Calculated properties

Formula, Symmetry, Case, Method, Remark, Calculated band gap [eV], experimental value
Hf(HPO3)2, "P-3, no. 147", -, r²SCAN+rVV10, -, 5.74, -
LiSrAsS4, "I-4, no. 82", -, HSE06, -, 2.08, -
CuScSe2, "P3m1, no. 156", -, DD-r²SCANH with spin-orbit coupling, -, 1.36, -
BaLuInO4, "Pnma, no. 62", -, HSE06, -, 4.53, -
orthorhombic NaBF4, -, -, HSE06, -, 10.58, -
HoScCF2, "P3m1, no. 156", -, HSE06, 4f levels left out, 1.98, -
Na2SnO2, "C2/m, no. 12", -, DD-r²SCANH with spin-orbit coupling, -, 3.21, -
HfNbSe, "P4/nmm, no. 129", -, HSE06, -, 0.00, -
α-quartz GeO2, -, no spin, HSE06+D3, -, 5.57, "GeO2 (hexagonal, quartz type, P3121): band gap 6.6 eV"
LaY2O3Br3, "C2/m, no. 12", -, DD-r²SCANH with spin-orbit coupling, -, 5.84, -
Li2PbMoO6, "R3, no. 146", -, HSE06, -, 2.58, -
Mo2O5Cl2, "C2/m, no. 12", -, HSE06, -, 3.06, -
Li3BO3, P63/m, -, HSE06, -, 7.05, -
Cs2GeF6, "Fm-3m, no. 225", -, HSE06, -, 8.74, -
BaAl4, "I4/mmm, no. 139", -, PBE, -, 0.00, -
CsTlCl3, "Fm-3m, no. 225", -, HSE06, -, 1.50, CsTlCl3 (perovskite): optical gap 2.5 eV (approximate value)